Q: What does r²SCAN give for SrCu4Sn (F-43m)?
A: The valence-band separation Ev1 − Ev2 is 1.40 eV.

Q: What does r2SCAN+U give for CoInB2O6 (R-3)?
A: The valence-band separation Ev1 − Ev2 is 0.10 eV.

Task: estimate the r²SCAN result for NaZnF3 (Pnma).
Answer: valence-band separation Ev1 − Ev2 0.00 eV

Task: estimate the r2SCAN+rVV10 result for SrK2Br2Cl2 (C2/m).
Answer: valence-band separation Ev1 − Ev2 0.00 eV

Q: What does r2SCAN+rVV10 give for KSb2Se4 (P-1)?
A: The valence-band separation Ev1 − Ev2 is 0.27 eV.

Task: estimate the r2SCAN+rVV10 result for C10H12N2O2S (P-1).
Answer: valence-band separation Ev1 − Ev2 0.10 eV

Task: estimate the r2SCAN+rVV10 result for C10H8Br2HgN2S2 (C2/c).
Answer: valence-band separation Ev1 − Ev2 0.00 eV

Q: What does r2SCAN+rVV10 give for SnZrO3 (R-3)?
A: The valence-band separation Ev1 − Ev2 is 2.02 eV.